Relaxed structures from a DFT study of these cases:
- a 2-atom Sn cluster on bare RuO2(110)
- a single Sn adatom on bare RuO2(110)
- a 3-atom Sn cluster on bare RuO2(110)
- a 4-atom Sn cluster on bare RuO2(110)
- a 5-atom Sn cluster on bare RuO2(110)
- a 6-atom Sn cluster on bare RuO2(110)

They can include metastable forms and reference structures, such as a clean host or a free molecule. Learned potentials proposed many of the starting structures, and made any amorphous part.

A slab (O72Ru36Sn2, net moment 2.9 μB), relaxed in PBEsol with the first 36 atoms held:
110
Lattice="11.253 0 0 -4.1649 10.4539 0 0 0 27.3" pbc="T T F"
O 0 0 2
O 8.684 1.742 2
O 6.114 3.484 2
O 3.544 5.227 2
O 0.975 6.969 2
O -1.595 8.711 2
O 2.367 0.725 3.229
Ru 4.342 0.871 3.229
Ru 9.968 0.871 3.229
O 6.316 1.017 3.229
O -0.202 2.467 3.229
Ru 1.772 2.613 3.229
Ru 7.399 2.613 3.229
O 3.747 2.759 3.229
O 8.481 4.21 3.229
Ru -0.797 4.356 3.229
Ru 4.829 4.356 3.229
O 1.177 4.502 3.229
O 5.912 5.952 3.229
Ru 2.259 6.098 3.229
Ru 7.886 6.098 3.229
O -1.393 6.244 3.229
O 3.342 7.694 3.229
Ru -0.31 7.84 3.229
Ru 5.316 7.84 3.229
O 7.291 7.986 3.229
O 0.772 9.437 3.229
Ru -2.88 9.582 3.229
Ru 2.747 9.582 3.229
O 4.721 9.728 3.229
O 0 0 4.457
O 8.684 1.742 4.457
O 6.114 3.484 4.457
O 3.544 5.227 4.457
O 0.975 6.969 4.457
O -1.595 8.711 4.457
O 4.341 0.871 5.113
O 1.775 2.61 5.111
O -0.794 4.353 5.108
O 7.882 6.1 5.108
O 5.312 7.842 5.111
O 2.747 9.581 5.113
Ru 3.061 1.74 6.328
Ru 0.492 3.48 6.316
Ru -2.083 5.226 6.314
Ru 6.596 6.972 6.316
Ru 4.028 8.714 6.328
Ru 1.461 10.453 6.33
O 1.969 0.136 6.381
O 6.714 1.603 6.375
Ru 8.685 1.738 6.389
O -0.596 1.877 6.374
O 4.145 3.346 6.379
Ru 6.11 3.484 6.389
O 8.081 3.62 6.371
O 1.578 5.085 6.372
Ru 3.543 5.226 6.411
O 5.509 5.367 6.374
O -0.994 6.832 6.369
Ru 0.978 6.967 6.388
O 2.942 7.106 6.381
O 7.684 8.574 6.371
Ru -1.598 8.714 6.387
O 0.374 8.849 6.377
O 5.119 10.316 6.38
Ru -4.165 10.452 6.411
O 4.352 0.866 7.547
O 1.772 2.614 7.545
O -0.799 4.357 7.527
O 7.888 6.097 7.527
O 5.318 7.84 7.546
O 2.739 9.59 7.548
O 8.71 1.718 8.304
O 6.082 3.5 8.303
O 1.003 6.946 8.302
O -1.627 8.729 8.301
O 3.541 5.223 8.366
O 7.087 10.448 8.366
Ru 4.294 0.9 9.436
Ru 1.741 2.632 9.42
Ru -0.793 4.35 9.4
Ru 7.879 6.099 9.4
Ru 5.346 7.818 9.42
Ru 2.792 9.548 9.437
Ru 7.443 2.679 9.477
O 8.505 4.245 9.478
O -1.419 6.205 9.483
Ru -0.357 7.773 9.476
O 2.364 0.767 9.568
Ru 9.956 0.856 9.619
O 6.313 1.011 9.604
O -0.217 2.487 9.595
O 3.705 2.743 9.578
Ru 4.821 4.338 9.619
O 1.149 4.505 9.603
O 5.936 5.946 9.595
Ru 2.265 6.115 9.617
O 3.382 7.706 9.568
O 7.305 7.961 9.604
O 0.771 9.435 9.575
Ru -2.865 9.593 9.618
O 4.722 9.683 9.578
O 0.003 0.001 10.674
O 3.544 5.228 10.674
O 8.584 1.729 10.856
O 6.139 3.386 10.857
O 0.95 7.087 10.855
O -1.476 8.732 10.856
Sn 6.673 1.542 11.824
Sn 0.449 8.956 11.798

A slab (O72Ru36Sn2, net moment 0.7 μB), relaxed in PBEsol with the first 36 atoms held:
110
Lattice="11.253 0 0 -4.1649 10.4539 0 0 0 27.3" pbc="T T F"
O 0 0 2
O 8.684 1.742 2
O 6.114 3.484 2
O 3.544 5.227 2
O 0.975 6.969 2
O -1.595 8.711 2
O 2.367 0.725 3.229
Ru 4.342 0.871 3.229
Ru 9.968 0.871 3.229
O 6.316 1.017 3.229
O -0.202 2.467 3.229
Ru 1.772 2.613 3.229
Ru 7.399 2.613 3.229
O 3.747 2.759 3.229
O 8.481 4.21 3.229
Ru -0.797 4.356 3.229
Ru 4.829 4.356 3.229
O 1.177 4.502 3.229
O 5.912 5.952 3.229
Ru 2.259 6.098 3.229
Ru 7.886 6.098 3.229
O -1.393 6.244 3.229
O 3.342 7.694 3.229
Ru -0.31 7.84 3.229
Ru 5.316 7.84 3.229
O 7.291 7.986 3.229
O 0.772 9.437 3.229
Ru -2.88 9.582 3.229
Ru 2.747 9.582 3.229
O 4.721 9.728 3.229
O 0 0 4.457
O 8.684 1.742 4.457
O 6.114 3.484 4.457
O 3.544 5.227 4.457
O 0.975 6.969 4.457
O -1.595 8.711 4.457
O 4.344 0.871 5.109
O 1.772 2.616 5.109
O -0.797 4.356 5.109
O 7.887 6.096 5.108
O 5.314 7.84 5.109
O 2.747 9.582 5.109
Ru 5.629 0.001 6.317
Ru 3.057 1.742 6.313
Ru 0.488 3.487 6.317
Ru 9.17 5.224 6.317
Ru 6.602 6.97 6.313
Ru 4.029 8.71 6.317
Ru -0.002 0.001 6.39
O 1.969 0.137 6.371
O 6.719 1.606 6.383
Ru 8.688 1.739 6.405
O -0.599 1.88 6.369
O 4.146 3.348 6.373
Ru 6.114 3.485 6.399
O 8.083 3.617 6.382
O 1.575 5.093 6.383
Ru 3.545 5.227 6.4
O 5.513 5.364 6.372
O -0.996 6.831 6.369
Ru 0.97 6.972 6.405
O 2.939 7.106 6.383
O 7.69 8.574 6.372
Ru -1.593 8.71 6.39
O 0.374 8.85 6.369
O 5.12 10.315 6.369
O 4.34 0.869 7.528
O 1.771 2.611 7.529
O -0.797 4.356 7.535
O 7.887 6.1 7.528
O 5.318 7.842 7.528
O 2.747 9.583 7.535
O 11.232 0.015 8.308
O 6.111 3.487 8.324
O 3.548 5.225 8.324
O -1.573 8.697 8.308
O 8.695 1.735 8.354
O 0.964 6.977 8.354
Ru 4.343 0.873 9.394
Ru 1.773 2.615 9.394
Ru -0.797 4.357 9.404
Ru 7.886 6.098 9.393
Ru 5.316 7.84 9.393
Ru 2.748 9.583 9.404
O 2.374 0.734 9.5
O 7.284 7.976 9.495
Ru -2.881 9.581 9.461
Ru 9.961 0.878 9.618
O 6.299 0.993 9.554
O -0.184 2.486 9.561
Ru 7.39 2.62 9.614
O 3.728 2.732 9.556
O 8.498 4.237 9.555
Ru 4.83 4.356 9.628
O 1.161 4.476 9.554
O 5.931 5.981 9.556
Ru 2.269 6.092 9.614
O -1.41 6.228 9.561
O 3.361 7.72 9.555
Ru -0.301 7.835 9.618
O 0.782 9.461 9.561
O 4.713 9.706 9.561
O 8.676 1.749 10.688
O 6.109 3.488 10.723
O 3.55 5.224 10.723
O 0.984 6.964 10.688
O -1.684 8.775 10.893
O -4.072 10.394 10.893
Sn -2.832 9.653 12.34
Sn -2.74 9.794 15.112

A slab (O72Ru36Sn2, net moment 8.3 μB), relaxed in r2SCAN+rVV10 with the first 36 atoms held:
110
Lattice="11.253 0 0 -4.1649 10.4539 0 0 0 27.3" pbc="T T F"
O 0 0 2
O 8.684 1.742 2
O 6.114 3.484 2
O 3.544 5.227 2
O 0.975 6.969 2
O -1.595 8.711 2
O 2.367 0.725 3.229
Ru 4.342 0.871 3.229
Ru 9.968 0.871 3.229
O 6.316 1.017 3.229
O -0.202 2.467 3.229
Ru 1.772 2.613 3.229
Ru 7.399 2.613 3.229
O 3.747 2.759 3.229
O 8.481 4.21 3.229
Ru -0.797 4.356 3.229
Ru 4.829 4.356 3.229
O 1.177 4.502 3.229
O 5.912 5.952 3.229
Ru 2.259 6.098 3.229
Ru 7.886 6.098 3.229
O -1.393 6.244 3.229
O 3.342 7.694 3.229
Ru -0.31 7.84 3.229
Ru 5.316 7.84 3.229
O 7.291 7.986 3.229
O 0.772 9.437 3.229
Ru -2.88 9.582 3.229
Ru 2.747 9.582 3.229
O 4.721 9.728 3.229
O 0 0 4.457
O 8.684 1.742 4.457
O 6.114 3.484 4.457
O 3.544 5.227 4.457
O 0.975 6.969 4.457
O -1.595 8.711 4.457
O 4.344 0.87 5.107
O 1.778 2.61 5.106
O -0.793 4.353 5.102
O 7.882 6.101 5.102
O 5.311 7.844 5.106
O 2.746 9.584 5.107
Ru 5.627 0 6.34
Ru 3.061 1.74 6.345
Ru 0.493 3.482 6.328
Ru -2.082 5.227 6.326
Ru 6.597 6.973 6.328
Ru 4.028 8.714 6.345
Ru 0.001 0 6.428
O 1.974 0.147 6.392
O 6.709 1.596 6.383
Ru 8.686 1.74 6.402
O -0.591 1.886 6.384
O 4.139 3.34 6.392
Ru 6.11 3.486 6.402
O 8.088 3.63 6.375
O 1.574 5.079 6.385
Ru 3.545 5.227 6.428
O 5.516 5.376 6.384
O -0.999 6.824 6.376
Ru 0.979 6.969 6.402
O 2.95 7.115 6.392
O 7.68 8.568 6.385
Ru -1.597 8.715 6.402
O 0.38 8.858 6.382
O 5.115 10.308 6.393
O 4.347 0.868 7.59
O 1.773 2.613 7.579
O -0.796 4.355 7.556
O 7.885 6.099 7.556
O 5.316 7.841 7.579
O 2.743 9.586 7.591
O 8.692 1.733 8.32
O 6.102 3.489 8.319
O 0.988 6.967 8.319
O -1.602 8.723 8.32
O 0.002 0.001 8.404
O 3.545 5.228 8.405
Ru 1.763 2.622 9.44
Ru -0.78 4.346 9.413
Ru 7.87 6.111 9.413
Ru 5.328 7.835 9.44
Ru 4.324 0.885 9.451
Ru 7.45 2.69 9.5
O 8.507 4.248 9.515
O -1.416 6.208 9.514
Ru -0.36 7.766 9.501
Ru 2.767 9.572 9.452
O 2.379 0.745 9.616
O -0.206 2.478 9.635
O 3.734 2.745 9.616
O 1.167 4.504 9.634
O 5.923 5.953 9.635
O 3.356 7.712 9.616
O 7.297 7.978 9.634
O 4.712 9.712 9.615
Ru 9.966 0.869 9.665
Ru 4.828 4.353 9.666
Ru 2.262 6.104 9.666
Ru -2.875 9.587 9.666
O 6.323 1.027 9.815
O 0.768 9.43 9.816
O 0.002 0.002 10.768
O 3.546 5.228 10.768
O 8.613 1.805 10.934
O 6.199 3.442 10.935
O 0.892 7.015 10.935
O -1.522 8.651 10.934
Sn 6.807 1.739 11.992
Sn 0.285 8.719 11.991

A slab (O72Ru36Sn2, net moment 6.6 μB), relaxed in RPBE with the first 36 atoms held:
110
Lattice="11.253 0 0 -4.1649 10.4539 0 0 0 27.3" pbc="T T F"
O 0 0 2
O 8.684 1.742 2
O 6.114 3.484 2
O 3.544 5.227 2
O 0.975 6.969 2
O -1.595 8.711 2
O 2.367 0.725 3.229
Ru 4.342 0.871 3.229
Ru 9.968 0.871 3.229
O 6.316 1.017 3.229
O -0.202 2.467 3.229
Ru 1.772 2.613 3.229
Ru 7.399 2.613 3.229
O 3.747 2.759 3.229
O 8.481 4.21 3.229
Ru -0.797 4.356 3.229
Ru 4.829 4.356 3.229
O 1.177 4.502 3.229
O 5.912 5.952 3.229
Ru 2.259 6.098 3.229
Ru 7.886 6.098 3.229
O -1.393 6.244 3.229
O 3.342 7.694 3.229
Ru -0.31 7.84 3.229
Ru 5.316 7.84 3.229
O 7.291 7.986 3.229
O 0.772 9.437 3.229
Ru -2.88 9.582 3.229
Ru 2.747 9.582 3.229
O 4.721 9.728 3.229
O 0 0 4.457
O 8.684 1.742 4.457
O 6.114 3.484 4.457
O 3.544 5.227 4.457
O 0.975 6.969 4.457
O -1.595 8.711 4.457
O 4.34 0.872 5.146
O 1.772 2.613 5.146
O -0.794 4.353 5.146
O 7.883 6.1 5.146
O 5.316 7.84 5.146
O 2.749 9.581 5.146
Ru 5.627 -0.001 6.389
O 1.97 0.141 6.447
O 6.713 1.601 6.437
Ru 3.055 1.743 6.396
O -0.597 1.881 6.449
O 4.141 3.345 6.447
Ru 0.49 3.483 6.395
O 8.084 3.624 6.438
O 1.575 5.085 6.448
Ru -2.082 5.226 6.388
O 5.513 5.368 6.447
O -0.996 6.829 6.437
Ru 6.598 6.971 6.395
O 2.946 7.108 6.45
O 7.685 8.572 6.446
Ru 4.033 8.71 6.397
O 0.376 8.852 6.438
O 5.119 10.312 6.449
Ru 0 -0.001 6.481
Ru 8.685 1.74 6.464
Ru 6.111 3.485 6.46
Ru 3.544 5.227 6.481
Ru 0.977 6.968 6.463
Ru -1.597 8.713 6.46
O -0.797 4.356 7.648
O 7.886 6.098 7.648
O 4.341 0.872 7.65
O 1.773 2.613 7.666
O 5.316 7.84 7.666
O 2.748 9.582 7.651
O 8.687 1.736 8.43
O 6.106 3.486 8.424
O 0.979 6.965 8.429
O -1.601 8.715 8.424
O 3.545 5.224 8.51
O -4.163 10.451 8.51
Ru 4.339 0.871 9.546
Ru -0.797 4.354 9.544
Ru 7.884 6.097 9.543
Ru 2.748 9.58 9.547
Ru 1.77 2.613 9.571
Ru 5.318 7.838 9.571
O 6.309 1.007 9.693
Ru 7.397 2.619 9.654
O 8.489 4.221 9.672
O -1.401 6.231 9.677
O 3.347 7.715 9.75
Ru -0.316 7.839 9.653
O 0.778 9.445 9.687
O 2.386 0.736 9.751
Ru 9.97 0.867 9.797
O -0.2 2.487 9.752
O 3.741 2.736 9.753
Ru 4.829 4.353 9.801
O 1.158 4.49 9.754
O 5.931 5.961 9.755
Ru 2.261 6.096 9.797
O 7.288 7.963 9.757
Ru -2.878 9.581 9.801
O 4.703 9.715 9.751
O 3.545 5.225 10.911
O -4.163 10.452 10.911
O 8.6 1.796 11.159
O 6.192 3.428 11.167
O 0.893 7.028 11.159
O -1.511 8.658 11.168
Sn 7.286 2.44 12.617
Sn -0.221 7.963 12.627

A slab (O72Ru36Sn2, net moment 7.1 μB), relaxed in r2SCAN+rVV10 with the first 36 atoms held:
110
Lattice="11.253 0 0 -4.1649 10.4539 0 0 0 27.3" pbc="T T F"
O 0 0 2
O 8.684 1.742 2
O 6.114 3.484 2
O 3.544 5.227 2
O 0.975 6.969 2
O -1.595 8.711 2
O 2.367 0.725 3.229
Ru 4.342 0.871 3.229
Ru 9.968 0.871 3.229
O 6.316 1.017 3.229
O -0.202 2.467 3.229
Ru 1.772 2.613 3.229
Ru 7.399 2.613 3.229
O 3.747 2.759 3.229
O 8.481 4.21 3.229
Ru -0.797 4.356 3.229
Ru 4.829 4.356 3.229
O 1.177 4.502 3.229
O 5.912 5.952 3.229
Ru 2.259 6.098 3.229
Ru 7.886 6.098 3.229
O -1.393 6.244 3.229
O 3.342 7.694 3.229
Ru -0.31 7.84 3.229
Ru 5.316 7.84 3.229
O 7.291 7.986 3.229
O 0.772 9.437 3.229
Ru -2.88 9.582 3.229
Ru 2.747 9.582 3.229
O 4.721 9.728 3.229
O 0 0 4.457
O 8.684 1.742 4.457
O 6.114 3.484 4.457
O 3.544 5.227 4.457
O 0.975 6.969 4.457
O -1.595 8.711 4.457
O 4.344 0.871 5.102
O 1.771 2.615 5.102
O -0.797 4.356 5.103
O 7.887 6.096 5.101
O 5.314 7.84 5.102
O 2.747 9.583 5.103
Ru 5.628 0 6.33
Ru 3.056 1.741 6.325
Ru 0.487 3.486 6.33
Ru -2.082 5.225 6.33
Ru 6.602 6.97 6.325
Ru 4.03 8.711 6.33
Ru 11.251 0.002 6.406
O 1.975 0.146 6.38
O 6.711 1.597 6.394
Ru 8.687 1.74 6.425
O -0.596 1.889 6.381
O 4.139 3.338 6.377
Ru 6.113 3.485 6.418
O 8.088 3.628 6.393
O 1.57 5.083 6.394
Ru 3.545 5.226 6.418
O 5.519 5.373 6.377
O -0.999 6.822 6.381
Ru 0.971 6.971 6.425
O 2.947 7.114 6.393
O 7.684 8.566 6.38
Ru -1.592 8.71 6.407
O 0.381 8.857 6.381
O 5.113 10.308 6.381
O 4.341 0.87 7.564
O 1.772 2.612 7.564
O -0.797 4.356 7.574
O 7.886 6.099 7.563
O 5.317 7.841 7.564
O 2.747 9.582 7.573
O 11.239 0.011 8.324
O 6.104 3.492 8.346
O 3.555 5.22 8.346
O -1.579 8.702 8.324
O 8.687 1.741 8.382
O 0.973 6.971 8.382
Ru 4.346 0.87 9.416
Ru 1.769 2.617 9.417
Ru -0.797 4.356 9.43
Ru 7.89 6.096 9.416
Ru 5.313 7.843 9.416
Ru 2.747 9.583 9.43
Ru -2.881 9.581 9.492
O 2.37 0.729 9.568
Ru 9.944 0.889 9.644
O 6.295 1.002 9.625
O -0.196 2.473 9.619
O 3.729 2.733 9.625
O 8.489 4.236 9.626
O 1.171 4.476 9.625
O 5.93 5.979 9.625
O -1.398 6.24 9.619
O 3.364 7.711 9.626
Ru -0.284 7.824 9.644
O 7.287 7.981 9.558
O 0.775 9.445 9.619
O 4.72 9.722 9.619
Ru 7.377 2.629 9.681
Ru 4.83 4.356 9.683
Ru 2.282 6.084 9.681
O 8.646 1.769 10.776
O 6.093 3.5 10.819
O 3.566 5.213 10.819
O 1.014 6.944 10.776
O -1.696 8.781 10.944
O -4.062 10.385 10.944
Sn -2.833 9.651 12.374
Sn -2.707 9.841 15.154

A slab (O72Ru36Sn2, net moment 5.5 μB), relaxed in RPBE with the first 36 atoms held:
110
Lattice="11.253 0 0 -4.1649 10.4539 0 0 0 27.3" pbc="T T F"
O 0 0 2
O 8.684 1.742 2
O 6.114 3.484 2
O 3.544 5.227 2
O 0.975 6.969 2
O -1.595 8.711 2
O 2.367 0.725 3.229
Ru 4.342 0.871 3.229
Ru 9.968 0.871 3.229
O 6.316 1.017 3.229
O -0.202 2.467 3.229
Ru 1.772 2.613 3.229
Ru 7.399 2.613 3.229
O 3.747 2.759 3.229
O 8.481 4.21 3.229
Ru -0.797 4.356 3.229
Ru 4.829 4.356 3.229
O 1.177 4.502 3.229
O 5.912 5.952 3.229
Ru 2.259 6.098 3.229
Ru 7.886 6.098 3.229
O -1.393 6.244 3.229
O 3.342 7.694 3.229
Ru -0.31 7.84 3.229
Ru 5.316 7.84 3.229
O 7.291 7.986 3.229
O 0.772 9.437 3.229
Ru -2.88 9.582 3.229
Ru 2.747 9.582 3.229
O 4.721 9.728 3.229
O 0 0 4.457
O 8.684 1.742 4.457
O 6.114 3.484 4.457
O 3.544 5.227 4.457
O 0.975 6.969 4.457
O -1.595 8.711 4.457
O 4.346 0.873 5.146
O 1.773 2.618 5.146
O -0.797 4.356 5.147
O 7.886 6.094 5.146
O 5.313 7.839 5.146
O 2.747 9.582 5.147
Ru 5.63 0.002 6.393
O 1.972 0.142 6.434
Ru 3.058 1.743 6.388
O -0.595 1.883 6.439
O 4.144 3.345 6.444
Ru 0.489 3.488 6.393
Ru 9.17 5.223 6.393
O 5.515 5.367 6.443
O -1 6.829 6.44
Ru 6.601 6.969 6.388
O 7.687 8.57 6.434
Ru 4.028 8.709 6.393
O 0.375 8.855 6.439
O 5.119 10.31 6.44
Ru 0 0.001 6.459
O 6.72 1.602 6.457
Ru 8.691 1.737 6.484
Ru 6.114 3.485 6.481
O 8.087 3.619 6.457
O 1.572 5.093 6.457
Ru 3.544 5.227 6.481
Ru 0.967 6.974 6.484
O 2.939 7.109 6.457
Ru -1.594 8.711 6.459
O 4.342 0.871 7.651
O 1.773 2.613 7.651
O -0.797 4.356 7.659
O 7.886 6.098 7.651
O 5.317 7.84 7.651
O 2.747 9.583 7.659
O -0.001 0.002 8.421
O 6.112 3.487 8.449
O 3.548 5.226 8.449
O -1.592 8.711 8.421
O 8.704 1.729 8.483
O 0.955 6.984 8.483
Ru 4.345 0.874 9.545
Ru 1.774 2.617 9.545
Ru 7.886 6.096 9.545
Ru 5.315 7.839 9.545
Ru -0.797 4.357 9.559
Ru 2.748 9.583 9.559
O 2.375 0.736 9.683
O 6.302 0.997 9.731
O -0.181 2.479 9.74
O 3.729 2.734 9.744
O 8.495 4.232 9.733
O 1.164 4.481 9.731
O 5.93 5.979 9.745
O -1.413 6.234 9.74
O 3.357 7.716 9.733
O 7.284 7.976 9.678
O 0.775 9.461 9.74
Ru -2.88 9.582 9.655
O 4.72 9.706 9.74
Ru 9.974 0.869 9.793
Ru 7.394 2.618 9.794
Ru 4.83 4.356 9.824
Ru 2.265 6.095 9.794
Ru -0.314 7.844 9.794
O 8.685 1.742 10.897
O 6.108 3.489 10.949
O 3.551 5.223 10.948
O 0.973 6.971 10.897
O -1.718 8.796 11.168
O -4.04 10.371 11.168
Sn -2.852 9.624 12.675
Sn -2.738 9.795 15.529

A slab (O72Ru36Sn3, net moment 2.2 μB), relaxed in PBEsol with the first 36 atoms held:
111
Lattice="11.253 0 0 -4.1649 10.4539 0 0 0 27.3" pbc="T T F"
O 0 0 2
O 8.684 1.742 2
O 6.114 3.484 2
O 3.544 5.227 2
O 0.975 6.969 2
O -1.595 8.711 2
O 2.367 0.725 3.229
Ru 4.342 0.871 3.229
Ru 9.968 0.871 3.229
O 6.316 1.017 3.229
O -0.202 2.467 3.229
Ru 1.772 2.613 3.229
Ru 7.399 2.613 3.229
O 3.747 2.759 3.229
O 8.481 4.21 3.229
Ru -0.797 4.356 3.229
Ru 4.829 4.356 3.229
O 1.177 4.502 3.229
O 5.912 5.952 3.229
Ru 2.259 6.098 3.229
Ru 7.886 6.098 3.229
O -1.393 6.244 3.229
O 3.342 7.694 3.229
Ru -0.31 7.84 3.229
Ru 5.316 7.84 3.229
O 7.291 7.986 3.229
O 0.772 9.437 3.229
Ru -2.88 9.582 3.229
Ru 2.747 9.582 3.229
O 4.721 9.728 3.229
O 0 0 4.457
O 8.684 1.742 4.457
O 6.114 3.484 4.457
O 3.544 5.227 4.457
O 0.975 6.969 4.457
O -1.595 8.711 4.457
O 4.341 0.876 5.108
O 1.768 2.618 5.111
O -0.801 4.356 5.114
O 7.888 6.086 5.117
O 5.323 7.835 5.11
O 2.748 9.584 5.108
Ru 5.625 0.001 6.315
Ru 3.055 1.75 6.314
Ru 0.473 3.489 6.331
Ru 6.608 6.954 6.325
Ru 4.037 8.712 6.314
O 1.973 0.139 6.356
O 6.714 1.605 6.363
Ru 8.684 1.74 6.393
O -0.603 1.878 6.374
O 4.143 3.352 6.367
Ru 6.113 3.484 6.393
O 8.085 3.616 6.379
O 1.567 5.091 6.369
Ru -2.077 5.216 6.35
Ru 3.538 5.231 6.394
O 5.511 5.361 6.376
O -0.997 6.831 6.382
Ru 0.971 6.969 6.386
O 2.942 7.11 6.361
O 7.694 8.562 6.365
Ru -1.595 8.711 6.398
O 0.372 8.85 6.366
O 5.124 10.315 6.364
Ru -4.157 10.449 6.382
O 4.346 0.877 7.532
O 1.768 2.627 7.53
O 5.318 7.847 7.532
O 2.749 9.592 7.526
O -0.792 4.354 7.566
O 7.899 6.072 7.555
O 8.681 1.731 8.325
O 6.108 3.501 8.32
O 3.52 5.242 8.33
O 0.969 6.973 8.306
O -1.612 8.75 8.331
O -4.127 10.431 8.293
Ru 4.353 0.899 9.403
Ru 1.821 2.631 9.403
Ru 5.276 7.865 9.403
Ru 2.741 9.602 9.397
Ru 9.984 0.8 9.522
O 6.314 1.018 9.542
Ru 7.387 2.598 9.537
O 3.764 2.767 9.544
O 5.885 6.013 9.537
Ru 7.834 6.196 9.495
O 3.32 7.738 9.545
Ru -0.278 7.918 9.549
O 0.801 9.495 9.522
O 4.691 9.725 9.521
O 2.404 0.775 9.572
O -0.166 2.462 9.578
O 8.466 4.242 9.562
Ru -0.795 4.385 9.563
Ru 4.819 4.398 9.572
O 1.17 4.482 9.594
Ru 2.238 6.109 9.594
O -1.414 6.298 9.631
O 7.231 8.018 9.639
Ru -2.889 9.626 9.63
O 3.54 5.259 10.65
O -1.57 8.765 10.675
O 0.025 0.054 10.782
O 8.769 1.789 10.79
O 6.128 3.574 10.848
O 0.96 6.957 10.898
Sn 7.722 4.575 11.706
Sn -0.793 2.584 11.78
Sn -0.707 6.139 11.822

A slab (O72Ru36Sn3, net moment 2.3 μB), relaxed in PBEsol with the first 36 atoms held:
111
Lattice="11.253 0 0 -4.1649 10.4539 0 0 0 27.3" pbc="T T F"
O 0 0 2
O 8.684 1.742 2
O 6.114 3.484 2
O 3.544 5.227 2
O 0.975 6.969 2
O -1.595 8.711 2
O 2.367 0.725 3.229
Ru 4.342 0.871 3.229
Ru 9.968 0.871 3.229
O 6.316 1.017 3.229
O -0.202 2.467 3.229
Ru 1.772 2.613 3.229
Ru 7.399 2.613 3.229
O 3.747 2.759 3.229
O 8.481 4.21 3.229
Ru -0.797 4.356 3.229
Ru 4.829 4.356 3.229
O 1.177 4.502 3.229
O 5.912 5.952 3.229
Ru 2.259 6.098 3.229
Ru 7.886 6.098 3.229
O -1.393 6.244 3.229
O 3.342 7.694 3.229
Ru -0.31 7.84 3.229
Ru 5.316 7.84 3.229
O 7.291 7.986 3.229
O 0.772 9.437 3.229
Ru -2.88 9.582 3.229
Ru 2.747 9.582 3.229
O 4.721 9.728 3.229
O 0 0 4.457
O 8.684 1.742 4.457
O 6.114 3.484 4.457
O 3.544 5.227 4.457
O 0.975 6.969 4.457
O -1.595 8.711 4.457
O 4.341 0.871 5.108
O 1.77 2.615 5.108
O -0.801 4.358 5.114
O 7.887 6.098 5.114
O 5.32 7.838 5.113
O 2.749 9.581 5.108
Ru 3.055 1.743 6.314
Ru 0.486 3.485 6.315
Ru 9.155 5.237 6.336
Ru 6.618 6.958 6.333
Ru 4.033 8.71 6.314
Ru 1.463 10.453 6.314
O 1.97 0.137 6.37
O 6.714 1.605 6.371
Ru 8.681 1.743 6.394
O -0.602 1.878 6.377
O 4.146 3.346 6.37
Ru 6.114 3.485 6.392
O 8.08 3.626 6.373
O 1.576 5.092 6.377
Ru 3.547 5.225 6.395
O 5.519 5.363 6.373
O -0.999 6.832 6.373
Ru 0.973 6.971 6.394
O 2.944 7.104 6.376
O 7.692 8.569 6.373
Ru -1.595 8.711 6.392
O 0.373 8.85 6.371
O 5.122 10.317 6.376
Ru -4.162 10.452 6.395
O 4.342 0.871 7.525
O 1.775 2.611 7.535
O -0.803 4.36 7.526
O 5.323 7.836 7.522
O 2.744 9.584 7.533
O 7.886 6.098 7.575
O -0.002 0.009 8.325
O 8.689 1.73 8.323
O 6.113 3.488 8.313
O 3.535 5.226 8.325
O 0.988 6.969 8.323
O -1.599 8.711 8.313
Ru 4.34 0.872 9.385
Ru 1.784 2.605 9.405
Ru -0.789 4.35 9.391
Ru 5.308 7.846 9.385
Ru 2.736 9.59 9.403
O 2.39 0.736 9.545
O 6.292 1.004 9.538
O -0.176 2.495 9.55
O 3.745 2.734 9.546
O 1.161 4.467 9.549
O 3.357 7.727 9.547
O 0.776 9.464 9.539
O 4.697 9.702 9.548
Ru 9.969 0.872 9.602
Ru 7.397 2.599 9.574
O 8.511 4.197 9.571
Ru 4.825 4.355 9.581
O 5.889 5.982 9.578
Ru 2.259 6.097 9.602
Ru 7.879 6.102 9.63
O -1.37 6.221 9.572
Ru -0.298 7.847 9.573
O 7.255 7.996 9.578
Ru -2.88 9.586 9.582
O 0.009 0.02 10.671
O 8.675 1.72 10.677
O 3.528 5.211 10.671
O 0.992 6.986 10.677
O 6.124 3.498 10.926
O -1.604 8.697 10.926
Sn 7.223 4.843 11.966
Sn -2.446 7.178 11.966
Sn 8.414 5.74 14.365
